First-principles data

compound  symmetry  case  theory  remark  WF [eV]
BiKTe$_2$ (10$\bar{1}$0) surface  R$\bar{3}$m, No. 166  film 7.8 angstroms in thickness  revTPSS  -  4.1
Ir$_2$MgZn$_6$ (11$\bar{2}$0) surface  R$\bar{3}$m, No. 166  film 10.9 angstroms in thickness  HSE06  -  3.8
WNi3  I4/mmm  (100) surface, 5.3 Å film  HSE06  -  4.8
MoB  -  (100) film, about 8 Å thick, with Fe for the outermost Mo  PBEsol  -  4.6
Y2ScCu3  P4/mmm  (101) surface, 6.4 Å film  r2SCAN  -  3.4
Ge$_2$Rh$_2$U (100) surface  P4/nmm, No. 129  film 4.1 angstroms in thickness  HSE03  not the ground state; doubtful  3.7
Mo$_{10}$W (100) surface  C2/m, No. 12  film 14.3 angstroms in thickness  HSE06  -  4.3
Al$_3$Ni$_2$Pt (10$\bar{1}$0) surface  P$\bar{3}$m1, No. 164  film 7.2 angstroms in thickness  HSE06  -  4.5